crystal & space group & method & density of states within about 0.4 eV of the Fermi level [states/eV per atom] & energy of mixing from NbV2W9 and Ta2NbW9 in the Immm structure [meV/atom] \\
\hline
TaNbVW9 & Imm2 & r²SCAN+SOC & 0.399 & 3.418 \\